Calculated properties

| Compound | Case | Theory | Remark | Result |
|---|---|---|---|---|
| amorphous indium-gallium oxide (1:2 In:Ga) | O atom (bonded to 3 Ga at 1.87 to 1.90 Å), quenched structure 6, no defects | r²SCAN | such values missed their lab check; a learned potential made the glass | ¹⁷O quadrupole coupling constant (C_Q) 6.90 MHz; EFG asymmetry parameter η 0.22 |
| clean ($\bar{1}$11) face of ZrO$_{2}$ in the monoclinic phase | surface O atom (bonded to 2 Zr, and to Si of the adsorbate; level with the adsorbate-free surface's top heavy atom) beside intact adsorbed SiCl4, adsorbate coverage of 0.75 per nm² | r2SCAN+rVV10 | at best metastable, as a reacted form is lower | d$_{min}$(O–Zr) 2.14 Å; distance from O to its farthest bonded Zr neighbor 2.19 Å; length of the O-Si bond to the adsorbed species 1.68 Å |
| clean (111) surface of Cu$_{2}$O | Al atom (in CH3Al; bonded to C, and to 3 O of the surface) of reacted AlMe3 (split into CH3Al (on O), CH3 (on O) and CH3CuO (with CuO from the slab, with no bond to the surface)), adsorbate coverage of 0.81 per nm² | r2SCAN ΔSCF on r2SCAN+rVV10 geometries | its lab check passed, but had no case like this; another termination may be more stable; the surface is metastable, as it has a lower form; includes a rearrangement of the slab; its calibration, in a metal, may not carry over; other products may be lower | E$_{B}$(Al 2p3/2) (adsorbate-free surface E$_{vac}$ = 0, calibrated to one experimental line) 78.47 eV |
| alpha-cristobalite SiO$_{2}$ (101) surface carrying 4.9 × 10¹⁴ single silanols/cm² | band of the torsion of OH bonded to Si (mixed with the bend of OH bonded to Si and Ta; torsion of OH bonded to Ta; the lower in wavenumber of 2 such; 2 modes per cell) at the reacting site before the step Ta-O-H* + HfCl4 → Ta-O-HfCl3* + HCl (earlier: TaCl5 binds at O-H and loses Cl as HCl, then H2O replaces the grafted group's Cl with OH, releasing HCl (four times)), lateral cell size 1.6 nm² | rev-vdW-DF2 | such values missed their lab check in r2SCAN+rVV10; less sure, as it couples to atoms that were held | intensity-weighted average harmonic wavenumber 570 1/cm |
| one K atom on free-standing monolayer 1H-MoSe2 with a vacancy of one Mo and three of its Se neighbours (cut from the upper face) | - | HSE06+rVV10 on r2SCAN+rVV10 geometries | the same calculation in r2SCAN+rVV10 missed its lab check | binding energy at the most stable site, relative to the free atom (positive = bound) 2.83 eV; saddle-point energy for permeation relative to the free atom -0.52 eV; energy relative to an adatom on the pristine sheet at its deepest site -1.25 eV; energy of the penetration transition state referenced to the adatom on the pristine sheet 1.06 eV |
| clean Si(100)-p(2×2) buckled-dimer surface after addition of 10.2 Br atoms per nm² | recoil ejection of SiBr3 from the surface, 2.69 eV center-of-mass recoil of SiBr$_{3}$ along the outward normal, with its Si atom 1.15 Å below the highest atom and 1 Si-Si bond to the substrate, cell area 1.18 nm², T = 0 K, one trajectory | r2SCAN molecular dynamics | - | F$_{restoring}$ on SiBr$_{3}$ at t = 39.58 fs 1.62 eV/Å; F$_{restoring}$ on SiBr$_{3}$ at t = 83.3 fs 1.82 eV/Å; F$_{restoring}$ on SiBr$_{3}$ at t = 150.87 fs 1.33 eV/Å |
| wurtzite GaN | ruthenium-on-gallium substitution, charge 0, spin 1/2, about Cs symmetry, nucleus: Ga with 4 N at 1.95 to 1.96 Å, 3.24 Å from the atom with the most spin, mean of 2 alike | HSE | the isotropic part lacks core polarization | A$_{iso}$(⁶⁹Ga) 43.2 MHz; Ga-69 dipolar hyperfine constant A$_{dip}$ (A∥ = A$_{iso}$ + 2A_dip) 2.06 MHz |
| amorphous InGaZnO4 (cooled at 3 K/ps) | In atom (bonded to 5 O; 3.79 Å from the defect) at interstitial H (charge -1; as H on metal; nearest metals Zn at 1.6 Å, Ga at 1.7 Å, Zn at 3.0 Å, Ga at 3.2 Å and In at 3.3 Å) | LAK on r2SCAN geometries | such values missed their lab check, which had only other elements; a learned potential made the glass; usually not the lowest form at this charge | ¹¹⁵In NQCC (C_Q) 189 MHz |
| 2H-AlN | gallium-on-aluminum substitution next to a titanium-on-aluminum substitution, charge 0, spin 1/2, about C1 symmetry, nucleus: Al with 4 N at 1.88 to 1.90 Å, 3.0 Å from the atom with the most spin | HSE | - | Voronoi spin population of the atom 0.004 electrons; s-orbital spin population in the atom's PAW sphere 0.001 electrons; N$_{p}$↑ − N$_{p}$↓ in the atom's PAW sphere 0.001 electrons; d contribution to the site's PAW-sphere spin magnetisation 0.001 electrons |
| Br/Ru(10$\bar{1}$0) with 8.7 Br atoms nm⁻² adsorbed on the originally clean surface | removal of one surface atom as RuBr3(g), lateral cell area of 0.92 nm² | rev-vdW-DF2//r2SCAN+rVV10 | not checked against measurements; an upper bound; r2SCAN+rVV10's magnetism here may be an artefact | removal energy of the most easily removed site found, with surface species providing any ligands 7.54 eV |
| gaseous Pt(PF3) | name: (trifluorophosphine)platinum | binary-encounter-Bethe (BEB) theory on G0W0 levels//ωB97X-D3(BJ) | not checked against measurements | total ionization cross section at an incident electron energy of 10 eV 0.369 Å²; total ionization cross section at an incident electron energy of 12 eV 1.37 Å²; total ionization cross section at an incident electron energy of 15 eV 2.85 Å²; total ionization cross section at an incident electron energy of 20 eV 5.26 Å²; total ionization cross section at an incident electron energy of 30 eV 9.09 Å²; total ionization cross section at an incident electron energy of 50 eV 12.4 Å² |
| amorphous In-Ga-Zn oxide (In:Ga:Zn = 1:3:6) | Zn atom (bonded to 4 O; 3.69 Å from the defect) at interstitial H (charge -1; as a hydroxyl; nearest metals Zn at 2.6 Å, Zn at 2.7 Å, Zn at 2.9 Å, Ga at 3.0 Å and In at 3.2 Å) | LAK on r2SCAN geometries | such values missed their lab check; a learned potential made the glass; it may ionize in a larger cell; metals trap two of the electrons, and in HSE06 such forms are almost never as stable as charge +1 | nuclear quadrupole coupling constant C_Q of ⁶⁷Zn 16.4 MHz |